Simulation summary

orthorhombic ordered In0.5Al0.5Sb0.5P0.5 in Pmm2 by PET-OMat-S (machine-learned potential) -> formation energy per atom -0.21 eV/atom
tetragonal La2ScAlO6 in P4/mmm, 1 + 1 superlattice by SevenNet-0 (machine-learned potential) -> formation energy per atom -3.35 eV/atom
PtSe2, sheet by r²SCAN+rVV10 -> formation energy per atom -0.36 eV/atom
AlInGa2Sb4 in P3m1, 1 + 1 superlattice by MACE-MPA-0 (machine-learned potential) -> formation energy per atom -0.15 eV/atom
Hf2SO in P-6m2 by DFT-PBEsol -> formation energy per atom -1.91 eV/atom
tetragonal Re6GaIr in P4/nmm, 2 + 2 superlattice by DFT-r2SCAN -> formation energy per atom 0.07 eV/atom
zinc-blende aluminium arsenide by DFT (LDA) -> formation energy per atom -0.50 eV/atom [lab value: formation enthalpy = -0.60279 eV/atom (298.15 K)]
ZrMoGe2Si2 in Amm2 by DFT-r2SCAN -> formation energy per atom -0.22 eV/atom
CaCl2, sheet by PBE+D3(BJ) -> formation energy per atom -2.51 eV/atom
orthorhombic TlPbI3 (thallium lead triiodide) in Cmcm by DFT-PBEsol -> formation energy per atom -0.79 eV/atom
Mg3Zn3SSe5 in Cm, 2 + 2 superlattice by DFT (LDA) (remark: doubtful: it includes the strain energy of another functional's geometry) -> formation energy per atom -0.94 eV/atom
trigonal ScInO3 in P3m1, 3 + 3 superlattice by DFT-PBEsol -> formation energy per atom -2.54 eV/atom
Cr2RhCo in Fm-3m by RPBE (remark: doubtful: it includes the strain energy of another functional's geometry) -> formation energy per atom 0.18 eV/atom
tetragonal ordered LaAl0.5Ga0.5O3 in P4/mmm, 1 + 1 superlattice by DFT-PBEsol -> formation energy per atom -3.07 eV/atom
monoclinic ordered Hf0.5Zr0.5TiN in Pm, 1 + 1 superlattice by DFT-PBEsol (remark: doubtful: it includes the strain energy of another functional's geometry) -> formation energy per atom -1.39 eV/atom
LaScLu2O6 in P3m1, 2 + 2 superlattice by MACE-MPA-0 (machine-learned potential) -> formation energy per atom -3.60 eV/atom
trigonal GeSiCSn in P3m1 by PET-MAD-S 1.6 (machine-learned potential) -> formation energy per atom 0.36 eV/atom
monoclinic GaAlO3 in Cm by DFT-r2SCAN (remark: doubtful: it includes the strain energy of another functional's geometry) -> formation energy per atom -2.72 eV/atom
orthorhombic CoNiGeSi in Pmm2 by DFT-PBE (remark: doubtful: it includes the strain energy of another functional's geometry) -> formation energy per atom -0.24 eV/atom
orthorhombic Fe2NiB3 in Cmcm by DFT (LDA) (remark: doubtful: it includes the strain energy of another functional's geometry) -> formation energy per atom -0.45 eV/atom
AgCuNiSn in Pm, 4 + 4 superlattice by MACE-MPA-0 (machine-learned potential) -> formation energy per atom 0.03 eV/atom
orthorhombic ordered Sn0.25Si0.75 in Pmn2_1 by SevenNet-l3i5 (machine-learned potential) -> formation energy per atom 0.15 eV/atom
triclinic ordered Si0.5Ge0.5Te0.5S1.5 in P1, 1 + 1 superlattice by PET-MAD-S 1.6+D3(BJ) (machine-learned potential) -> formation energy per atom -0.49 eV/atom
monoclinic NbPbSi2C2Sn2 in Pm, 1 + 1 superlattice by PBEsol+SOC (remark: doubtful: it includes the strain energy of another functional's geometry) -> formation energy per atom 0.25 eV/atom